Computed values

With LAK on r²SCAN geometries, we obtain for a Ga atom (neighbours O at 1.83, 1.86 and 1.95 Å; H at 1.57 Å; nearest metal In at 3.02 Å; 1.57 Å from the defect) at interstitial H (charge -1; as H on metal; nearest metals Ga at 1.6 Å, Zn at 2.4 Å, In at 2.7 Å, In at 3.3 Å and In at 3.3 Å) in amorphous multicomponent oxide with In, Ga and Zn cations in a mole ratio of 2:1:1 (remark: such values missed their lab check; a learned potential made the glass; usually not the lowest form at this charge) a nuclear quadrupole coupling constant C_Q of ⁷¹Ga of -27.6 MHz and a η$_Q$ of 0.75.
With r²SCAN with semicore states, we obtain for a Ga atom (bonded to 5 O at 1.85 to 2.11 Å) in amorphous Ga2O3 (defect-free, quenched sample 1) (remark: such values missed their lab check; a learned potential made the glass) a nuclear quadrupole coupling constant C_Q of ⁷¹Ga of -22.4 MHz.
Calculations on a Ga atom (bonded to 4 O; 3.12 Å from the defect) at an O vacancy holding two H (charge 0; as two H on metals; the missing O was bonded to 2 In and 2 Zn; nearest metals Zn at 1.8 Å, Zn at 2.0 Å, In at 2.2 Å, Ga at 3.4 Å and Ga at 3.5 Å) in melt-quenched amorphous InGaZnO$_4$ (quench rate 270 K/ps) with r2SCAN (remark: such values missed their lab check; a learned potential made the glass; includes a lasting rearrangement of the glass) yield a nuclear quadrupole coupling constant C_Q of ⁷¹Ga of 15.4 MHz and a η$_Q$ of 0.50.
Calculations on a Ga atom (bonded to 4 O at 1.83 to 1.86 Å) (the lower in coupling of 2 such) in amorphous In-Ga-Zn oxide (In:Ga:Zn = 1:3:2) (defect-free, quenched sample 2) with HSE06 on r²SCAN geometries (remark: such values missed their lab check; a learned potential made the glass) yield a nuclear quadrupole coupling constant C_Q of ⁷¹Ga of -6.9 MHz.
Calculations on a Ga atom (bonded to 5 O; 3.54 Å from the defect) at an O vacancy holding one H (charge +1; as H on metal; the missing O was bonded to 1 Ga and 3 Zn; nearest metals Ga at 1.7 Å, Zn at 1.9 Å, Zn at 2.5 Å, Zn at 2.6 Å and Zn at 3.2 Å) in amorphous In-Ga-Zn oxide (In:Ga:Zn = 1:1:4) with LAK on r²SCAN geometries (remark: such values missed their lab check; a learned potential made the glass; includes a lasting rearrangement of the glass) yield a nuclear quadrupole coupling constant C_Q of ⁷¹Ga of 23.6 MHz.
With LAK on r²SCAN geometries, we obtain for a Ga atom (bonded to 5 O; to 4 O without the defect; 3.89 Å from the defect) at an O vacancy holding one H (charge -1; as H on metal; the missing O was bonded to 3 Ga; nearest metals Ga at 2.1 Å, Ga at 2.2 Å, Ga at 2.3 Å, Ga at 3.1 Å and Ga at 3.7 Å) in amorphous indium gallium oxide with an atomic In:Ga ratio of 1:5 (remark: such values missed their lab check; a learned potential made the glass; metals trap two of the electrons, and in HSE06 such forms are almost never as stable as charge +1; includes a lasting rearrangement of the glass) a nuclear quadrupole coupling constant C_Q of ⁷¹Ga of 24.2 MHz.
With r2SCAN, we obtain for a Ga atom (bonded to 4 O; to 5 O without the defect; 3.65 Å from the defect) at an O vacancy holding one H (charge +1; as H on metal; the missing O was bonded to 3 Ga; nearest metals Ga at 1.8 Å, Ga at 2.0 Å, Ga at 2.0 Å, Zn at 3.2 Å and Ga at 3.4 Å) in amorphous Ga-Zn oxide (Ga:Zn = 5:1) (remark: such values missed their lab check; a learned potential made the glass; includes a lasting rearrangement of the glass; the sign means little, as η is near 1) a nuclear quadrupole coupling constant C_Q of ⁷¹Ga of -13.7 MHz and a η$_Q$ of 0.93.
With HSE06 on r²SCAN geometries, we obtain for a Ga atom (bonded to 4 O; 3.90 Å from the defect) (the lower in coupling of 2 such) at an O vacancy holding one H (charge -1; as H on metal; the missing O was bonded to 3 Ga; nearest metals Ga at 1.5 Å, Ga at 1.6 Å, Ga at 2.1 Å, Ga at 2.7 Å and Ga at 3.4 Å) in amorphous In-Ga-Zn oxide (In:Ga:Zn = 1:4:1) (remark: such values missed their lab check; a learned potential made the glass; metals trap two of the electrons, and in HSE06 such forms are almost never as stable as charge +1) a nuclear quadrupole coupling constant C_Q of ⁷¹Ga of 17.6 MHz.